Simulation summary

## Bi2AlGa [#156], at the lattice parameters of GaAlSb2
r2SCAN meta-GGA results
Hill-averaged shear modulus G_H: 25.46 GPa
E_VRH: 67.74 GPa
single-crystal elastic constant C11: 104.2 GPa
single-crystal elastic constant C12: 54.09 GPa
single-crystal elastic constant C13: 39.26 GPa
single-crystal elastic constant C33: 125.9 GPa